Computed values

When Gd2YZn6Al6 (Fmmm) is calculated with DFT (PBEsol), the N(E) within ~0.4 eV of E_F is 0.410 states/eV per atom, the spin polarization P close to the Fermi level is -35.62 %, the highest Γ-point phonon frequency of the simulation cell is 315.0 cm-1, the maximum local spin moment is 7.040 Bohr magnetons and the mixing energy relative to YZn2Al2 and GdZn2Al2 in the I4/mmm structure is 0.219 meV atom⁻¹.